Calculations on an isolated Cu adatom on H-terminated Ge(100)-(2×1) (one H per dimer atom) with r2SCAN+rVV10 (remark: the adatom is metastable, as it's lower once it enters or rearranges the surface) yield a nearest-neighbour distance to Ge at the preferred adsorption site of 2.31 Å, a vertical distance above the outermost atom of the clean surface, at the minimum-energy site of -0.12 Å, a Bader charge in the most favourable adsorption site of 0.02 e and an adatom local spin magnetic moment, magnitude, by Hirshfeld analysis at the energetically most favorable site of 0.30 Bohr magnetons.